Task: estimate the PBE result for FeCr₂CSn (P4/mmm).
Answer: density of states within about 0.2 eV of the Fermi level 0.843 states/eV per atom, spin polarisation near the Fermi level -38.41 % and largest spin moment on one atom 1.366 μB

Task: estimate the PBEsol result for KLaSi₄ (Pmmm).
Answer: density of states within about 0.2 eV of the Fermi level 0.328 states/eV per atom

Task: estimate the r²SCAN result for ZrN (P6₃/mmc) (+1.6% biaxial strain parallel to (0001), zero out-of-plane strain).
Answer: density of states within about 0.2 eV of the Fermi level 0.263 states/eV per atom, energy relative to the unstrained cell 11.79 meV/atom and mean in-plane stress, positive in tension 9.786 GPa

Task: estimate the PBE result for YGe (Cmcm) (using the ScGe cell parameters).
Answer: density of states within about 0.2 eV of the Fermi level 0.480 states/eV per atom